Calculated properties

Calculations on SrMgTi2SnO8 (space group Cm) with LAK yield a m_h* (harmonic average over directions) of 2.427 mₑ.
Calculations on Sr3Ca3Ga4As8 (space group C2) with HISS yield a m_h* (harmonic average over directions) of 0.266 mₑ and a formation energy referenced to the C2/c phases of Ca3Ga2As4 and Sr3Ga2As4 of 5.681 meV/atom.